BEEF-vdW gives a neutral O interstitial in In6Ga2N5As3 [P3m1] (48-atom cell, from the pure elements) (remark: doubtful: it includes the strain energy of another functional's geometry) an energy of formation of -2.8 eV. rVV10 predicts that a neutral vacant Se site (site 3 of 3) in PdSe6Br2 [P-1] (relative to the pure elements, supercell of 27 atoms) has an energy of formation of 0.7 eV. r²SCAN predicts that a neutral Ca interstitial in CaYPd6 [P-6m2] (24-atom cell, from the pure elements) (remark: doubtful: the cell, or its vacuum, may be too small for this result) has an energy of formation of 2.9 eV. r2SCAN+SOC predicts that a neutral vacant La site in La2Pd2Bi [P4/mbm] (relative to the pure elements, supercell of 30 atoms) (remark: doubtful: it includes the strain energy of another functional's geometry) has an energy of formation of 3.3 eV.